First-principles data

Task: estimate the transition-state theory on r2SCAN+rVV10 result for the reaction SiMe3(OMe) → SiMe3* + OMe* (SiMe3(OMe) = methoxytrimethylsilane) on clean Ru(0001) surface (A = 1.01 nm², P = 10 Pa) (remark: this method missed its lab check on sticking probabilities; crowded by its periodic images; from a constrained structure, not a true saddle; the product can fall back, so it assumes a further step that takes 1 s; with estimated vibrations).
Answer: log10 of the net rate per site in s⁻¹ at 150 °C, ignoring competing reactions 2.2, log10 of the net rate per site in s⁻¹ at 250 °C, ignoring competing reactions -0.8, log10 of the net rate per site in s⁻¹ at 350 °C, ignoring competing reactions -3.0 and log10 of the net rate per site in s⁻¹ at 450 °C, ignoring competing reactions -4.6

Task: estimate the transition-state theory on r2SCAN+rVV10 result for the reaction O-H* + Ru(EtCp)2 → O-Ru(EtCp)* + EtCpH (Ru(EtCp)2 = bis(ethylcyclopentadienyl)ruthenium) at a full inhibitor layer of butylphosphonic acid (bound by BuPO3H2 + OH* → PC4H10O3* + H2O; 5.4 per nm²) on amorphous Al2O3 with 7.2 OH per nm² (1.11 nm² cell, gas at 10 Pa) (remark: not checked against measurements; from a constrained structure, not a true saddle; one patch of a glass that a learned potential made; the final products' energy is unknown; the reference layer relaxed to a lower form; the slab has a lower form; with estimated vibrations).
Answer: log10 of the net rate per site in s⁻¹ at 150 °C, ignoring competing reactions -140.8, log10 of the net rate per site in s⁻¹ at 250 °C, ignoring competing reactions -114.3 and log10 of the net rate per site in s⁻¹ at 350 °C, ignoring competing reactions -96.4

Q: What does transition-state theory on r2SCAN+rVV10 give for the reaction N-H* + benzaldehyde → N-(benzaldehyde·H)* on amorphous Si3N4 with 4.3×10¹⁴ cm⁻² NH2 and 4.3×10¹⁴ cm⁻² NH (A = 1.16 nm², P = 10 Pa) (remark: this method missed its lab check on sticking probabilities; its edge-sharing tetrahedra may be unusually reactive; one patch of a glass that a learned potential made; the product can fall back, so it assumes a further step that takes 1 s; the slab has a lower form)?
A: The log10 of the net rate per site in s⁻¹ at 150 °C, ignoring competing reactions is -6.1, the log10 of the net rate per site in s⁻¹ at 250 °C, ignoring competing reactions is -6.5, the log10 of the net rate per site in s⁻¹ at 350 °C, ignoring competing reactions is -7.8 and the log10 of the net rate per site in s⁻¹ at 450 °C, ignoring competing reactions is -8.8.

Task: estimate the transition-state theory on optB88-vdW//r2SCAN+rVV10 result for the reaction O-H* + Ru(EtCp)2 → O-Ru(EtCp)* + EtCpH (Ru(EtCp)2 = bis(ethylcyclopentadienyl)ruthenium) at a full inhibitor layer of (tert-butyl)(dimethylamino)dimethylsilane (bound by SiMe2(tBu)(NMe2) + H* → SiC6H15* + C2H7N; 0.7 per nm²) on SiOCH, modeled as methylated amorphous SiO2 with 2.8 Si-CH3 and 1.4 OH per nm² (A = 1.45 nm², P = 10 Pa) (remark: not checked against measurements; one patch of a glass that a learned potential made; the slab may have a lower form; with estimated vibrations).
Answer: log10 of the net rate per site in s⁻¹ at 150 °C, ignoring competing reactions -20.3, log10 of the net rate per site in s⁻¹ at 250 °C, ignoring competing reactions -15.6 and log10 of the net rate per site in s⁻¹ at 350 °C, ignoring competing reactions -12.5

Q: What does transition-state theory on optB88-vdW//r2SCAN+rVV10 give for the reaction [C2H5S]* + HfCp(NMe2)3 → NMe2* + [C2H5S]Hf(C5H5)(NMe2)2 (HfCp(NMe2)3 = (cyclopentadienyl)tris(dimethylamido)hafnium) at a full inhibitor layer of ethanethiol (bound by EtSH → C2H5S* + ½ H2; 6.1 per nm²), less one molecule per cell, on clean W(110) surface (A = 1.48 nm², P = 10 Pa) (remark: not checked against measurements; from a constrained structure, not a true saddle; the final products' energy is unknown; with estimated vibrations)?
A: The log10 of the net rate per site in s⁻¹ at 150 °C, ignoring competing reactions is -24.6, the log10 of the net rate per site in s⁻¹ at 250 °C, ignoring competing reactions is -21.3 and the log10 of the net rate per site in s⁻¹ at 350 °C, ignoring competing reactions is -19.0.

Q: What does transition-state theory on r2SCAN+rVV10 give for the reaction Hf(NMe2)4 → C8H23HfN4* + H* (by C-H scission; Hf(NMe2)4 = tetrakis(dimethylamido)hafnium) at a full inhibitor layer of butanethiol (bound by BuSH → C4H9S* + ½ H2; 5.9 per nm²), less one molecule per cell, on clean Mo(110) surface (A = 1.54 nm², P = 10 Pa) (remark: not checked against measurements; a higher saddle may lie on the way; a product has no bond to the surface, and might desorb; an unconfirmed saddle; with estimated vibrations)?
A: The log10 of the net rate per site in s⁻¹ at 150 °C, ignoring competing reactions is -28.7, the log10 of the net rate per site in s⁻¹ at 250 °C, ignoring competing reactions is -24.4 and the log10 of the net rate per site in s⁻¹ at 350 °C, ignoring competing reactions is -21.4.

Q: What does transition-state theory on optB88-vdW//r2SCAN+rVV10 give for the reaction [C2H5O]* + Ru(tmm)(CO)3 → [C2H5O]Ru(tmm)(CO)2* + CO (Ru(tmm)(CO)3 = tricarbonyl(trimethylenemethane)ruthenium) at a full inhibitor layer of ethanol (bound by EtOH + OH* → C2H5O* + H2O; 4.7 per nm²) on amorphous Ta2O5 with 4.7 OH per 100 Å² of surface (A = 1.27 nm², P = 10 Pa) (remark: not checked against measurements; from a constrained structure, not a true saddle; one patch of a glass that a learned potential made; the slab has a lower form; the true top may be higher; with estimated vibrations)?
A: The log10 of the net rate per site in s⁻¹ at 150 °C, ignoring competing reactions is -18.7, the log10 of the net rate per site in s⁻¹ at 250 °C, ignoring competing reactions is -15.3 and the log10 of the net rate per site in s⁻¹ at 350 °C, ignoring competing reactions is -13.0.

Task: estimate the transition-state theory on rev-vdW-DF2//r2SCAN+rVV10 result for the reaction Hf(NMe2)4 → HfC8H24N4(H)* (in which the surface's O-H bond parts, with what it took from the surface in brackets; Hf(NMe2)4 = tetrakis(dimethylamido)hafnium) at a full inhibitor layer of aniline (bound by aniline + OH* → C6H6N* + H2O; 4.2 per nm²), less one molecule per cell, on amorphous HfO2 with 6.7 OH per 100 Å² of surface (A = 1.19 nm², P = 10 Pa) (remark: not checked against measurements; from a constrained structure, not a true saddle; one patch of a glass that a learned potential made; the product can fall back, so it assumes a further step that takes 1 s; with estimated vibrations).
Answer: log10 of the net rate per site in s⁻¹ at 150 °C, ignoring competing reactions -10.4, log10 of the net rate per site in s⁻¹ at 250 °C, ignoring competing reactions -12.4 and log10 of the net rate per site in s⁻¹ at 350 °C, ignoring competing reactions -13.8